When Tl$_{2}$BiSbSe$_{4}$ [C2/m] is calculated with PBEsol, the bulk modulus B is 44 GPa.